Computed values

low-density amorphous InGaZnO$_4$ (4.75 g/cm³), In atom (bonded to 5 O at 2.08 to 2.20 Å), quenched sample no. 8, free of defects; HSE06 on r2SCAN geometries (remark: such values missed their lab check, which had only other elements; a learned potential made the glass; the sign means little, as η is near 1); ¹¹⁵In quadrupolar coupling constant C_Q -134 MHz